DFT results

1. C$_3$HfSi$_2$ (Imm2): DFT-PBEsol (remark: without LO-TO splitting) ω$_{max}$(Γ) 790 cm^-1
2. C$_2$LiO$_2$ (C2/m), (010) in-plane biaxial strain of +2%, no out-of-plane cell relaxation: DFT-PBEsol (remark: without LO-TO splitting) ω$_{max}$(Γ) 1815 cm^-1
3. Sr2IrBiO6 (P-1), on the lattice of Ba2IrBiO6: DFT-PBEsol (remark: without LO-TO splitting) ω$_{max}$(Γ) 606 cm^-1
4. AsZr$_2$ (I4/mmm), under 8 GPa pressure: DFT-HSE06 (remark: without LO-TO splitting) ω$_{max}$(Γ) 297 cm^-1
5. Ge$_4$HfMo (C2/m), fixed NbMoGe$_4$ cell: DFT-PBEsol (remark: without LO-TO splitting) ω$_{max}$(Γ) 244 cm^-1
6. AlCo$_2$Si (P4/mmm): DFT-PBEsol (remark: without LO-TO splitting) ω$_{max}$(Γ) 400 cm^-1
7. ordered Mg$_{0.5}$Hg$_{0.5}$O (R$\bar{3}$m): SG4 (remark: without LO-TO splitting) ω$_{max}$(Γ) 665 cm^-1
8. LuAlWO6 (P312), on the lattice of LaAlWO6: DFT-r2SCAN (remark: without LO-TO splitting) ω$_{max}$(Γ) 768 cm^-1
9. Pb2CdSnTe4 (P4mm), -1.6% biaxial strain in the (110) plane: DFT-PBEsol (remark: without LO-TO splitting) ω$_{max}$(Γ) 129 cm^-1
10. potassium tellurate(VI) (I4/mmm): MACE-MPA-0 (machine-learned potential) (remark: without LO-TO splitting) ω$_{max}$(Γ) 665 cm^-1
11. Cl$_2$Pb$_2$SiSr (Immm): optB88-vdW (remark: without LO-TO splitting) ω$_{max}$(Γ) 249 cm^-1
12. Cu$_2$MgY (P6$_3$/mmc): DFT-PBEsol (remark: without LO-TO splitting) ω$_{max}$(Γ) 271 cm^-1